{"compound": "Pmc21 AlGaN2(100) [wurtzite (11-20)] on P21/m ZrS3(001)", "method": "r2SCAN+rVV10 with HSE06 band edges", "valence-band offset (AlGaN2 minus ZrS3) [eV]": 0.0364, "conduction-band offset (AlGaN2 minus ZrS3) [eV]": 2.46}
{"compound": "P-3m1 HfSe2(0001) on Pmn21 Ag3PS4(010)", "method": "r2SCAN+rVV10 with HSE06 band edges", "valence-band offset (HfSe2 minus Ag3PS4) [eV]": 0.0187, "conduction-band offset (HfSe2 minus Ag3PS4) [eV]": -1.28}
{"compound": "orthorhombic BiNbO4(010)/anosovite-type Ta3N5(001) interface, fit 2", "method": "r2SCAN+rVV10 with HSE06 band edges", "valence-band offset (BiNbO4 minus Ta3N5) [eV]": -1.63, "conduction-band offset (BiNbO4 minus Ta3N5) [eV]": 0.273}
{"compound": "monoclinic Y2MoO6(100)/cubic BaTe(100) interface", "method": "r2SCAN+rVV10 with HSE06 band edges", "valence-band offset (Y2MoO6 minus BaTe) [eV]": -2.22, "conduction-band offset (Y2MoO6 minus BaTe) [eV]": -0.933}
{"compound": "pyroxene-type BiGaO3(001)/monoclinic TaON(100) interface", "method": "r2SCAN+rVV10 with HSE06 band edges", "valence-band offset (BiGaO3 minus TaON) [eV]": 0.426, "conduction-band offset (BiGaO3 minus TaON) [eV]": 0.289}
{"compound": "rhombohedral LaCuO2(01-12)/cubic CaSe(100) interface", "method": "r2SCAN+rVV10 with HSE06 band edges", "valence-band offset (LaCuO2 minus CaSe) [eV]": -0.797, "conduction-band offset (LaCuO2 minus CaSe) [eV]": 0.174}
{"compound": "γ-Sr2GeSe4(100)/cubic Si(110) interface", "method": "r2SCAN+rVV10 with HSE06 band edges", "valence-band offset (Sr2GeSe4 minus Si) [eV]": -1.60, "conduction-band offset (Sr2GeSe4 minus Si) [eV]": -0.0786}
{"compound": "B3 AlSb(100)/tetragonal BiOI(001) interface", "method": "r2SCAN+rVV10 with HSE06 band edges", "valence-band offset (AlSb minus BiOI) [eV]": 1.95, "conduction-band offset (AlSb minus BiOI) [eV]": 1.50}
{"compound": "antifluorite K2Te(110)/cubic MgAl2O4(110) interface", "method": "r2SCAN+rVV10 with HSE06 band edges", "valence-band offset (K2Te minus MgAl2O4) [eV]": 1.98, "conduction-band offset (K2Te minus MgAl2O4) [eV]": -2.51}
{"compound": "B1 MgO(100)/cubic PbF2(111) interface", "method": "r2SCAN+rVV10 with HSE06 band edges", "valence-band offset (MgO minus PbF2) [eV]": 1.19, "conduction-band offset (MgO minus PbF2) [eV]": 2.46}
{"compound": "orthorhombic FeP2(101)/B3 BeTe(100) interface", "method": "r2SCAN+rVV10 with HSE06 band edges", "valence-band offset (FeP2 minus BeTe) [eV]": -0.182, "conduction-band offset (FeP2 minus BeTe) [eV]": -0.951}
{"compound": "Fdd2 Au2O3(010) on Pmc21 InGaN2(100) [wurtzite (11-20)]", "method": "r2SCAN+rVV10 with HSE06 band edges", "valence-band offset (Au2O3 minus InGaN2) [eV]": -0.260, "conduction-band offset (Au2O3 minus InGaN2) [eV]": 0.646}
{"compound": "orthorhombic P(010)/cubic BaTe(100) interface", "method": "r2SCAN+rVV10 with HSE06 band edges", "valence-band offset (P minus BaTe) [eV]": 0.342, "conduction-band offset (P minus BaTe) [eV]": -1.31}
{"compound": "tetragonal AgGaS2(101)/cubic BaSnO3(110) interface, fit 2", "method": "r2SCAN+rVV10 with HSE06 band edges", "valence-band offset (AgGaS2 minus BaSnO3) [eV]": 1.70, "conduction-band offset (AgGaS2 minus BaSnO3) [eV]": 1.39}
{"compound": "cubic K2O(111)/monoclinic Te2O5(001) interface, fit 2", "method": "r2SCAN+rVV10 with HSE06 band edges", "valence-band offset (K2O minus Te2O5) [eV]": 2.17, "conduction-band offset (K2O minus Te2O5) [eV]": 2.05}
{"compound": "tetragonal InGaP2(100) [zincblende (110)]/tetragonal Na2HgO2(110) interface", "method": "r2SCAN+rVV10 with HSE06 band edges", "valence-band offset (InGaP2 minus Na2HgO2) [eV]": 2.56, "conduction-band offset (InGaP2 minus Na2HgO2) [eV]": 1.55}
{"compound": "monoclinic SrGa4O7(110)/tetragonal BaO2(001) interface", "method": "r2SCAN+rVV10 with HSE06 band edges", "valence-band offset (SrGa4O7 minus BaO2) [eV]": -0.601, "conduction-band offset (SrGa4O7 minus BaO2) [eV]": -0.0830}
{"compound": "cubic La2O3(110)/cubic NaBr(110) interface", "method": "r2SCAN+rVV10 with HSE06 band edges", "valence-band offset (La2O3 minus NaBr) [eV]": 1.01, "conduction-band offset (La2O3 minus NaBr) [eV]": 0.584}
{"compound": "tetragonal LaOF(001)/orthorhombic BaZnOS(010) interface", "method": "r2SCAN+rVV10 with HSE06 band edges", "valence-band offset (LaOF minus BaZnOS) [eV]": -1.67, "conduction-band offset (LaOF minus BaZnOS) [eV]": 1.34}
{"compound": "tetragonal CuInSe2(110)/tetragonal BaTiO3(100) interface, fit 2", "method": "r2SCAN+rVV10 with HSE06 band edges", "valence-band offset (CuInSe2 minus BaTiO3) [eV]": 2.57, "conduction-band offset (CuInSe2 minus BaTiO3) [eV]": 0.0282}
{"compound": "orthorhombic InGaN2(100) [wurtzite (11-20)]/rhombohedral BaTiO3(11-20) interface", "method": "r2SCAN+rVV10 with HSE06 band edges", "valence-band offset (InGaN2 minus BaTiO3) [eV]": 1.84, "conduction-band offset (InGaN2 minus BaTiO3) [eV]": -0.232}
{"compound": "P63/mmc WS2(0001) on R-3 MgTiO3(0001)", "method": "r2SCAN+rVV10 with HSE06 band edges", "valence-band offset (WS2 minus MgTiO3) [eV]": 0.963, "conduction-band offset (WS2 minus MgTiO3) [eV]": -2.80}
{"compound": "defect chalcopyrite ZnAl2Te4(100)/tetragonal GeO2(110) interface", "method": "r2SCAN+rVV10 with HSE06 band edges", "valence-band offset (ZnAl2Te4 minus GeO2) [eV]": 2.91, "conduction-band offset (ZnAl2Te4 minus GeO2) [eV]": 1.35}
{"compound": "I4/mmm Bi2O2Se(112) on P63/mmc WSe2(0001)", "method": "r2SCAN+rVV10 with HSE06 band edges", "valence-band offset (Bi2O2Se minus WSe2) [eV]": -0.174, "conduction-band offset (Bi2O2Se minus WSe2) [eV]": -0.641}
{"compound": "rhombohedral ScCl3(0001)/hexagonal MoTe2(0001) interface", "method": "r2SCAN+rVV10 with HSE06 band edges", "valence-band offset (ScCl3 minus MoTe2) [eV]": -3.73, "conduction-band offset (ScCl3 minus MoTe2) [eV]": 0.214}
{"compound": "orthorhombic ZnSiN2(010)/cubic SrO(100) interface", "method": "r2SCAN+rVV10 with HSE06 band edges", "valence-band offset (ZnSiN2 minus SrO) [eV]": 1.90, "conduction-band offset (ZnSiN2 minus SrO) [eV]": 2.00}
{"compound": "tetragonal TeO2(100)/hexagonal MoSe2(0001) interface, fit 2", "method": "r2SCAN+rVV10 with HSE06 band edges", "valence-band offset (TeO2 minus MoSe2) [eV]": -0.983, "conduction-band offset (TeO2 minus MoSe2) [eV]": 1.74}
{"compound": "cubic InP(110)/t-HfO2(001) interface, fit 2", "method": "r2SCAN+rVV10 with HSE06 band edges", "valence-band offset (InP minus HfO2) [eV]": 3.00, "conduction-band offset (InP minus HfO2) [eV]": -1.92}
{"compound": "P21/c Ba3P14(010) on Pm-3m RbHgF3(100)", "method": "r2SCAN+rVV10 with HSE06 band edges", "valence-band offset (Ba3P14 minus RbHgF3) [eV]": 1.33, "conduction-band offset (Ba3P14 minus RbHgF3) [eV]": 1.54}
{"compound": "antifluorite K2Te(111)/cubic Si(111) interface, fit 2", "method": "r2SCAN+rVV10 with HSE06 band edges", "valence-band offset (K2Te minus Si) [eV]": -2.19, "conduction-band offset (K2Te minus Si) [eV]": -0.523}
{"compound": "orthorhombic PdS2(001)/cubic Ge(100) interface", "method": "r2SCAN+rVV10 with HSE06 band edges", "valence-band offset (PdS2 minus Ge) [eV]": -0.397, "conduction-band offset (PdS2 minus Ge) [eV]": -0.162}
{"compound": "zircon GdVO4(100)/cubic RbCl(110) interface", "method": "r2SCAN+rVV10 with HSE06 band edges", "remark": "4f levels left out", "valence-band offset (GdVO4 minus RbCl) [eV]": 0.0972, "conduction-band offset (GdVO4 minus RbCl) [eV]": -1.74}